CoV2 [Fm-3m] by LDA -> density of states within about 0.2 eV of the Fermi level 1.715 states/eV per atom, mean Fermi velocity 2.352 10⁵ m/s
Pt3CoGeSi3 [Pm], -0.5% biaxial strain in the (001) plane by rev-vdW-DF2 -> calculated band gap 0.0 eV
ZnCr2O2Se2 [Cm], spins ferromagnetic by r2SCAN -> largest spin moment on one atom 3.064 μB
ZrSi4C5 [#156] by PET-MAD-S 1.6 (machine-learned potential) -> formation energy -0.2 eV per atom